Simulation summary

Q: What does r2SCAN+rVV10 give for initially clean amorphous HfO₂ after adsorption of 15.1 HCl/nm² (1.20 nm² cell) (remark: a rebuilt layer, which a real surface needn't reach; from a provisional projection; one patch of a glass that a learned potential made)?
A: The mean ICOHP for Cl-Hf pairs where the added Cl binds to 1 Hf is -4.93 eV and the mean Cl-Hf bond order (ICOBI) for added Cl bonded to 1 Hf is 0.83.